Calculated properties

Within LDA, polar orthorhombic (Pca21) HfO2 with Gd on 6.25% of the cation sites and compensating vacancies on 1.56% of the O sites ((111) film at -1% biaxial strain, one quasi-random Hf30Gd2O63 cell, uniform polarization reversal with the polar and spacer layers swapping roles) (remark: the same calculation in r2SCAN+rVV10 missed its lab check; real films switch at far lower fields) is found to have an intrinsic coercive field from the path's steepest slope (forward) of 13.2 MV/cm and an intrinsic coercive field from the path's steepest slope (backward) of 9.8 MV/cm.